Simulation summary

compound & symmetry & system & method & result \\
\hline
ordered La2Br2.5Cl0.5 & #12 & neutral vacancy on the Br sublattice (V_Br) (site 2 of 3), 30 atoms per supercell & DFT (LDA) & density of states within about 0.4 eV of the Fermi level 0.522 states/eV per atom \\
Ti2ZrHfN4 & #166 & substitutional O on the N site (O_N) (next to 3 Hf and 3 Ti), 6.25% O substitution & DFT-HSE06 & density of states within about 0.4 eV of the Fermi level 0.310 states/eV per atom \\
In3RhIrTi3 & #174 & neutral Rh on the In site (Rh_In), 24 atoms per supercell & LAK & density of states within about 0.4 eV of the Fermi level 0.544 states/eV per atom \\
Pd3Ge4 & R-3m & Zn substituting for Pd (next to 7 Ge and 1 Pd), 1 in 12 & DFT-r2SCAN & density of states within about 0.4 eV of the Fermi level 0.370 states/eV per atom \\
Pb4Zr3HfMg8 & #139 & - & DFT-PBEsol & density of states within about 0.4 eV of the Fermi level 0.501 states/eV per atom; shear modulus (Hill average) 45.88 GPa; Young's modulus (Hill average) 112.4 GPa; highest zone-centre vibration of the computed cell 274.4 cm⁻¹; energy of mixing from Mg2HfPb and Mg2ZrPb in the P4/mmm structure -0.228 meV/atom; Poisson's ratio (Hill average) 0.225 \\
Pd4LaP2 & #136 & - & DFT-r2SCAN & density of states within about 0.4 eV of the Fermi level 0.597 states/eV per atom \\
NbW3Mo6 & P21/m & - & DFT-r2SCAN & density of states within about 0.4 eV of the Fermi level 0.482 states/eV per atom \\
NbSi7C8 & #115 & substitutional Ge on the Si site (Ge_Si) (site 3 of 3), 1 out of 14 & DFT-PBEsol & density of states within about 0.4 eV of the Fermi level 0.260 states/eV per atom \\